Simulation summary

As1 S5 Sc4 Y2 in P1 / r2SCAN meta-GGA / mean distance from Y to its 6 nearest neighbours: 2.736 Å
Ge1 Y1 Zr1 in P4/nmm, (100) facet, 4.1 Å slab / HSE06 hybrid DFT / density of states within about 0.2 eV of the Fermi level: 1.076 states/eV per atom
Ag7 Cu2 In3 in Pm, cadmium dopant on an indium site (12-fold site), 1-in-9 replacement / r2SCAN meta-GGA / substitution energy: 0.04 eV
Ba3Sc2O7 in I4/mmm, neutral Li interstitial, 60-atom cell / HSE06 hybrid DFT (remark: doubtful: a missing or small moment may come from starting with too little spin, or none) / density of states within about 0.4 eV of the Fermi level: 0.724 states/eV per atom
Cd2 La1 Mg4 Y1 in P4/mmm / r2SCAN meta-GGA / volume: 24.0 Å³ per atom
Hf2 Ir1 Si2 in P4/mbm / r²SCAN+SOC (remark: doubtful: it includes the strain energy of another functional's geometry) / formation energy: -1.04 eV per atom
U3Sb4 in I-43d, Ge substituting for Sb, 3.12% Ge / DFT (PBEsol) / lattice constant a: 8.933 Å / mean distance from the doped site to its 9 nearest neighbours: 3.111 Å / change in volume per atom: -0.674 %
C1 N2 Nb2 V1 in P3m1, neutral vanadium vacancy (next to 3 C and 3 N), supercell of 48 atoms / DFT (PBEsol) / density of states within about 0.4 eV of the Fermi level: 0.414 states/eV per atom
Al1 Ga1 Li2 Se4 in P-42m / HSE12 (remark: doubtful: it includes the strain energy of another functional's geometry) / energy of mixing from LiGaSe2 and LiAlSe2 in the P-4m2 structure: 0.169 meV/atom
Rh2PtIn in I4/mmm, Cd substituting for In, 1 in 8 / WC / density of states within about 0.4 eV of the Fermi level: 1.112 states/eV per atom
Ti2WCu4Al in P21/m, (010) surface, 8.4 Å film / HISS / density of states within about 0.2 eV of the Fermi level: 0.323 states/eV per atom
As2 Se1 Zn4 in Cmcm, gallium dopant on a zinc site (4-fold site), 1-in-16 replacement / HSE06 hybrid DFT / calculated widest gap near the Fermi level: 0.933 eV / calculated gap between filled and empty levels: 0.000 eV